Calculated properties

## SrBi₂ (Cmcm, no. 63), (130) face
r2SCAN+rVV10 results
E_surf: 0.51 J m-2

## ferroelectric perovskite CdTiO₃ (Pna2₁, no. 33)
hybrid DFT (HSE06) results
formation energy: -2.35 eV per atom
experiment: CdTiO3 (phase not stated): formation enthalpy = -1231 kJ/mol (298 K)

## chalcopyrite CuBS₂, (110) face
DFT (r2SCAN) results
ionization potential (IP): 5.54 eV

## SrGa₂Sb₂O₇ (R32, no. 155), (011̄2) face
r2SCAN+rVV10 results
remark: perhaps lowered by a distortion
E_surf: 0.89 J m-2

## GdFeNi₄ (Cmmm, no. 65), (130) face
DFT (r2SCAN) results
workfunction: 3.86 eV

## Ag₂CdSnSeS₃ (Pc, no. 7)
DFT (r2SCAN) results
formation energy: -0.44 eV per atom

## Ti2GeSi3 (C2221)
DFT (LDA) results
bulk modulus: 153 GPa

## Pd₂Tl (Pnma, no. 62), (210) face
RPBE results
DFT (RPBE) adsorption energy for H*: -0.35 eV
DFT-RPBE OH adsorption energy: 0.73 eV
ΔE(*H) − ΔE(*OH) (GGA-RPBE): -1.09 eV

## Gd₈Lu₇ScO₂₄ (P1̄, no. 2)
DFT (r2SCAN) results
cell volume per atom: 13.6 Å³/atom

## HfZrO (P2₁/c, no. 14), (111) face
DFT (r2SCAN) results
E_surf: 2.05 J m-2

## AlTi₆GeN₄ (P6̄m2, no. 187), ISPIN = 1
DFT (r2SCAN) results
crystal density: 5.23 g/cm3
crystal binding energy relative to isolated atoms: 6.07 eV per atom
density of states at the Fermi level: 0.386 per eV per atom

## Sr16Ni15PdO48 (Cm)
r2SCAN+U results
crystal density: 5.40 g/cm3
ΔE vs. competing phases: 2 meV atom⁻¹

## Y₂CoRu₃ (R3̄m, no. 166)
r2SCAN+rVV10 results
formation energy: -0.25 eV per atom

## RbGd₂CuSe₄ (Cmcm, no. 63)
r2SCAN+rVV10 results
net magnetic moment μ: 0.00 μB/atom

## ordered CuAlSe₁.₅S₀.₅ (C2, no. 5), arsenic-on-selenium substitution
r2SCAN, against HSE06's band edges results
energy separation between the deepest defect level and the nearest band edge: 1.06 eV
dopant acceptor level above the VBM: 1.06 eV

## Cs2KBi2Br9 (P-3m1)
hybrid DFT (HSE06) results
calculated electronic band gap: 3.11 eV

## CdGaSbTe (R3m, no. 160), aluminum interstitial
r2SCAN+rVV10, against HSE06's band edges results
energy separation between the deepest defect level and the nearest band edge: 0.29 eV

## Sb12SiO20 (I23)
DFT (r2SCAN) results
cell volume per atom: 14.8 Å³/atom

## ordered Ga₀.₅Al₀.₅Sb (I4̄2d, no. 122)
hybrid DFT (HSE06) results
calculated electronic band gap: 1.42 eV

## CuCd2GaS4 (I-4)
DFT (r2SCAN) results
cell volume per atom: 21.7 Å³/atom

## Ti₂Mo (I4/mmm, no. 139)
DFT (r2SCAN) results
cell volume per atom: 16.5 Å³/atom

## ordered In₀.₅Al₀.₅N (Pna2₁, no. 33)
evGW0 from r2SCAN results
lowest direct quasiparticle bandgap at the evGW₀ level: 3.21 eV
experiment: In0.5Al0.5N (alloy, wurtzite, P63mc): optical gap = 2.56 eV (film, sputtered on sapphire, degenerate n-type 10^20-10^21 cm-3, Burstein-Moss shifted)

## marcasite-type RuN₂
DFT (PBEsol) results
formation energy: 0.17 eV per atom

## Nb₅Ga₃B (P6₃/mcm, no. 193)
DFT (r2SCAN) results
formation energy: -0.55 eV per atom